{"compound": "(100)-oriented BaLaSi2 surface", "space_group": "Cmcm", "system": "6.8 Å film", "method": "HSE06", "near-Fermi-level density of states (DOS, window half-width ≈ 0.2 eV) [states/eV per atom]": 0.632}
{"compound": "Ba4GeSi", "space_group": "R-3m", "system": "neutral Ba vacancy (next to 3 Ge and 1 Si), 24-atom cell, from the pure elements", "method": "optB88-vdW", "remark": "doubtful: it includes the strain energy of another functional's geometry", "formation energy [eV]": 1.87}
{"compound": "(10-11)-oriented tristrontium dibismuthide surface", "space_group": "R-3c", "system": "10.4 Å film", "method": "PBEsol+D3(BJ)", "EA [eV]": 2.87}
{"compound": "Co3VZr2", "space_group": "R-3m", "system": "neutral Zr vacancy, 24-atom cell", "method": "r²SCAN", "near-Fermi-level density of states (DOS, window half-width ≈ 0.4 eV) [states/eV per atom]": 0.845}